Compound & Symmetry & Case & Method & Remark & Result \\
\hline
α-quartz SiO$_{2}$ & - & $\mathrm{B_{Si}}$–$\mathrm{C_{O}}$, charge 0, spin 1/2, about C1 symmetry, nucleus: O with 1 B at 1.35 Å and 1 Si at 1.61 Å, 2.46 Å from the atom with the most spin & r2SCAN on HSE06 geometries & - & ¹⁷O nuclear quadrupole coupling e²Qq/h -5.08 MHz; net unpaired spin inside the atomic Voronoi polyhedron 0.017 electrons \\
monoclinic HfO2 & P21/c & C on O's site next to Si on Hf's site, charge +3, spin 1/2, on the O site with 3 Hf at a mean 2.08 Å, about C1 symmetry, nucleus: O with 1 C at 1.38 Å and 2 Hf at 2.12 to 2.19 Å, 1.38 Å from the atom with the most spin & r2SCAN on HSE06 geometries & - & ¹⁷O nuclear quadrupole coupling e²Qq/h -7.54 MHz; net unpaired spin inside the atomic Voronoi polyhedron 0.080 electrons \\
MgO & Fm-3m & interstitial O, charge +1, spin 1/2, about C2h symmetry, nucleus: O with 1 O at 1.32 Å and 3 Mg at 1.95 to 2.12 Å, part of the defect and with the most spin, mean of 2 alike & PBEsol on HSE06 geometries & the sign means little, as η is near 1 & ¹⁷O nuclear quadrupole coupling e²Qq/h 12.8 MHz \\
α-Al$_{2}$O$_{3}$ & R-3c & $\mathrm{C_{Al}}$–$\mathrm{Va_{O}}$, charge 0, spin 1/2, about C1 symmetry, nucleus: O with 1 C at 1.47 Å and 3 Al at 1.94 to 2.13 Å, 1.47 Å from the atom with the most spin & r2SCAN on HSE06 geometries & this charge is never the stable one & ¹⁷O nuclear quadrupole coupling e²Qq/h -8.73 MHz; net unpaired spin inside the atomic Voronoi polyhedron 0.043 electrons \\
B4 ZnO & - & $\mathrm{Cu_{Zn}}$–$\mathrm{H_{i}}$, charge +1, spin 1/2, about Cs symmetry, nucleus: O with 4 Zn at 1.97 to 1.98 Å, 5.14 Å from the atom with the most spin & r2SCAN on HSE06 geometries & - & ¹⁷O nuclear quadrupole coupling e²Qq/h -0.60 MHz; net unpaired spin inside the atomic Voronoi polyhedron 0.008 electrons \\
bixbyite In2O3 & Ia-3 & Sc on In's site, charge +1, spin 1/2, on the In site with 6 O at a mean 2.19 Å, about C1 symmetry, nucleus: O with 4 In at 2.12 to 2.30 Å, 2.74 Å from the atom with the most spin & r2SCAN on HSE06 geometries & - & ¹⁷O nuclear quadrupole coupling e²Qq/h -1.66 MHz; net unpaired spin inside the atomic Voronoi polyhedron 0.125 electrons \\
β-Ga$_{2}$O$_{3}$ & C2/m & $\mathrm{N_{O}}$ center, charge +2, spin 1/2, on the O site with 3 Ga at a mean 1.91 Å, about C1 symmetry, nucleus: O with 1 N at 1.35 Å and 1 Ga at 1.96 Å, 1.35 Å from the atom with the most spin & r2SCAN on HSE06 geometries & - & ¹⁷O nuclear quadrupole coupling e²Qq/h -11.2 MHz; net unpaired spin inside the atomic Voronoi polyhedron 0.238 electrons \\
InGaZnO$_{4}$ & P2/m & $\mathrm{Zn_{Ga}}$ center, Ga and Zn ordered in rows, charge 0, spin 1/2, about Cs symmetry, nucleus: O with 1 Ga at 1.94 Å and 2 Zn at 2.07 Å, with the most spin & r2SCAN on HSE06 geometries & - & ¹⁷O nuclear quadrupole coupling e²Qq/h -7.25 MHz; net unpaired spin inside the atomic Voronoi polyhedron 0.550 electrons \\